compound & space group & system & functional & result & experiment \\
\hline
V2CoBeB6 & Amm2 & - & DFT (r2SCAN) & D$_{calc}$ 5.09 g/cm^3; decomposition energy ΔE$_d$ (compound minus competing phases) 57 meV atom⁻¹; cohesion energy 6.00 eV/atom; D(E$_F$) 0.30 per eV per atom & - \\
Zn$_2$AlO$_2$(AsO$_4$) & Pmn2$_1$ & - & r2SCAN+rVV10 & D$_{calc}$ 5.29 g/cm^3; decomposition energy ΔE$_d$ (compound minus competing phases) 34 meV atom⁻¹; cohesion energy 4.74 eV/atom & - \\
LuYMn4 & F-43m & - & DFT (r2SCAN) & D$_{calc}$ 6.84 g/cm^3; decomposition energy ΔE$_d$ (compound minus competing phases) 4 meV atom⁻¹; cohesion energy 3.66 eV/atom; D(E$_F$) 0.61 per eV per atom & - \\
Co3Rh5 & P-6m2 & no spin & DFT (r2SCAN) & D$_{calc}$ 11.48 g/cm^3; cohesion energy 4.89 eV/atom; D(E$_F$) 2.034 per eV per atom & - \\
AgCuSF$_6$ & P1 & - & r2SCAN+rVV10 & D$_{calc}$ 4.02 g/cm^3; decomposition energy ΔE$_d$ (compound minus competing phases) 111 meV atom⁻¹; cohesion energy 3.29 eV/atom & - \\
pyrolusite (MnO$_2$) & - & - & r2SCAN+U & D$_{calc}$ 5.21 g/cm^3 & density 5.026 g/cm³ (pyrolusite, given as specific gravity) \\
Au2RuMoO6 & C2 & - & DFT (r2SCAN) & D$_{calc}$ 7.68 g/cm^3; decomposition energy ΔE$_d$ (compound minus competing phases) 164 meV atom⁻¹; cohesion energy 4.63 eV/atom & - \\
HfMnB4 & P6/mmm & - & DFT (r2SCAN) & D$_{calc}$ 8.64 g/cm^3; decomposition energy ΔE$_d$ (compound minus competing phases) 30 meV atom⁻¹; cohesion energy 6.40 eV/atom; D(E$_F$) 0.12 per eV per atom & - \\